Simulation summary

We ran r²SCAN+D3(BJ)-ATM on Sr$_3$Bi$_2$Se$_6$ (R$\bar{3}$m) and found that its average electron effective mass is 0.30 m0.
We ran r2SCAN on Ti$_2$MnFePt$_4$ (Cmmm) and found that its net magnetization is 0.84 Bohr magnetons per atom.
We ran AM05 on Ca2Ag3Au (R-3m) and found that its volume is 21.2 A^3/atom.
We ran r2SCAN on NbZr$_3$C$_4$ (Pmmm) (cell parameters taken from NbTi$_3$C$_4$) and found that its average nearest-neighbour interatomic distance is 2.170 Å and its mean Zr-site bond distance (CN = 6) is 2.193 Å.
When TaRu$_3$Co$_2$ (P$\bar{6}$m2) is calculated with AM05, the volume is 13.0 A^3/atom.
We ran optB88-vdW on PtPdSe$_4$ (P2$_1$/c) (ε$_{biax}$ = +3% in the (001) plane) and found that its calculated band-gap energy is 0.00 eV.
When NbTa$_2$Mo (Fm$\bar{3}$m) is calculated with r2SCAN, the average DOS within approximately ±0.2 eV of the Fermi level is 1.070 states/eV per atom, the mean Fermi velocity ⟨v$_F$⟩ is 6.032 10⁵ m/s, the polarization-averaged intraband plasma energy is 8.374 eV and the bulk resistivity × MFP, directional mean is 4.965 10⁻¹⁶ Ω m².
When ZrPd$_2$Au (I4/mmm) is calculated with MACE-MPA-0 (machine-learned potential), the formation energy per atom is -0.71 eV atom⁻¹.